We ran r2SCAN+rVV10 on rescaled r2SCAN geometries on Br bound to the Al vacancy in AlTiN2 (I41/amd) (Br next to 6 N and 3 Ti and 1 Al, one Ti atom moved from its own site to a site of Al) (remark: not checked against measurements; the small cell strains the interstitial, raising its energy; the lone vacancy reconstructs, with one Ti atom moved from its own site to a site of Al) and found that its binding energy Eb between the vacancy and the Br interstitial (zero-point vibrations omitted, positive if binding is favourable) is 2.28 eV and its Br–vacancy binding energy (relative to interstitial Br, positive for attraction, with r2SCAN ZPE correction) is 2.28 eV.
When Br bound to the Si vacancy in dinickel silicide (Pnma) (Br next to 10 Ni) is calculated with PBEsol on rescaled r2SCAN geometries (remark: not checked against measurements; the whole cell distorts with the interstitial, so it may depend much on the cell's size; the small cell strains the interstitial, raising its energy), the binding energy Eb between the vacancy and the Br interstitial (zero-point vibrations omitted, positive if binding is favourable) is 5.27 eV and the Br–vacancy binding energy (relative to interstitial Br, positive for attraction, with r2SCAN ZPE correction) is 5.28 eV.
When Br bound to the Ru vacancy in Al3Ru2 (I4/mmm) (Br next to 4 Ru and 5 Al, one Al atom moved from its own site to a site of Ru) is calculated with PBEsol on rescaled r2SCAN geometries (remark: not checked against measurements; the small cell strains the interstitial, raising its energy), the binding energy Eb between the vacancy and the Br interstitial (zero-point vibrations omitted, positive if binding is favourable) is 4.51 eV and the Br–vacancy binding energy (relative to interstitial Br, positive for attraction, with r2SCAN ZPE correction) is 4.52 eV.
We ran PBEsol on rescaled r2SCAN geometries on Br bound to the Ni vacancy in nickel monosilicide (Pnma) (Br next to 5 Ni and 3 Si, one Si atom moved from its own site to a site of Ni) (remark: not checked against measurements; the small cell strains the interstitial, raising its energy) and found that its binding energy Eb between the vacancy and the Br interstitial (zero-point vibrations omitted, positive if binding is favourable) is 2.01 eV and its Br–vacancy binding energy (relative to interstitial Br, positive for attraction, with r2SCAN ZPE correction) is 2.01 eV.